- gaseous Zr(SiH3)Cl3: PBE0-D3(BJ) dipole moment 0.52 D, HOMO energy -7.69 eV, theoretical HOMO-LUMO gap 4.84 eV, zero-point energy 71.8 kJ/mol, standard entropy at 298 K 406 J/(mol K), harmonic wavenumber of the strongest infrared band 827 cm-1
- isolated neutral Mg–Tc diatomic system, lowest-lying state found, taken as positive with the positive pole at Tc: scalar-relativistic r2SCAN dipole moment (0.2 Å apart) -1.48 D, dipole moment (0.25 Å apart) -2.55 D, dipole moment (0.3 Å apart) -2.33 D, dipole moment (0.35 Å apart) -1.72 D, dipole moment (0.4 Å apart) -1.21 D, dipole moment (0.45 Å apart) 0.77 D
- gaseous AsCl2(NHtBu), name: (tert-butylamino)dichloroarsine: ωB97M-V without VV10//ωB97X-D3(BJ) dipole moment 3.42 D
- isolated neutral N–Cr diatomic system, lowest-lying state found, taken as positive with the positive pole at Cr: scalar-relativistic r2SCAN dipole moment (0.1 Å apart) -1.04 D, dipole moment (0.125 Å apart) -1.43 D, dipole moment (0.15 Å apart) -1.62 D, dipole moment (0.2 Å apart) -1.63 D, dipole moment (0.25 Å apart) -1.33 D, dipole moment (0.3 Å apart) -1.20 D
- gaseous SnCl4(thf), name: tetrachloro(tetrahydrofuran)tin: ωB97M-V without VV10//ωB97X-D3(BJ) dipole moment 6.52 D
- gaseous PCl2(SH): PBE0-D3(BJ) dipole moment 1.54 D, HOMO energy -7.71 eV, theoretical HOMO-LUMO gap 6.36 eV, zero-point energy 34.7 kJ/mol, standard entropy at 298 K 339 J/(mol K), harmonic wavenumber of the strongest infrared band 510 cm-1
- gaseous SO(OH)2, name: sulfurous acid: ωB97M-V without VV10//ωB97X-D3(BJ) dipole moment 1.64 D
- gaseous AlCl2(StBu), name: (tert-butanethiolato)dichloroaluminium: ωB97M-V without VV10//ωB97X-D3(BJ) dipole moment 2.82 D
- gaseous SeHCl, name: chlorohydridoselenium: ωB97M-V without VV10//ωB97X-D3(BJ) dipole moment 1.45 D
- gaseous tmeda, name: tetramethylethylenediamine: ωB97M-V without VV10//ωB97X-D3(BJ) dipole moment 0.63 D, mean static electronic polarizability 14.6 Å³
- gaseous Rh(OMe), name: methoxorhodium: ωB97M-V without VV10//ωB97X-D3(BJ) dipole moment 3.10 D
- isolated neutral Ru–La diatomic system, lowest-lying state found, taken as positive with the positive pole at La: scalar-relativistic r2SCAN dipole moment (0.35 Å apart) -1.02 D, dipole moment (0.4 Å apart) -0.45 D, dipole moment (0.45 Å apart) 1.12 D, dipole moment (0.5 Å apart) 2.49 D, dipole moment (0.6 Å apart) -0.93 D, dipole moment (0.7 Å apart) 2.95 D